crystal, case, method, remark, normal stress along the film's 7.38 Å in-plane cell edge for bulk material under identical strain (compression negative) [GPa], "σ22 for bulk material strained to match the film (axis 2 in-plane and perpendicular to the 7.38 Å cell edge, tension positive) [GPa]", magnitude of the in-plane shear stress along the 7.38 Å cell edge in the bulk crystal at the same strain [GPa]
a free-standing (111) film of 5 cation layers cut from cubic P-43m HfO2, "at +3% biaxial strain, bare, held to its symmetry", r2SCAN+rVV10, not checked against measurements, 8.18, 8.18, 0.00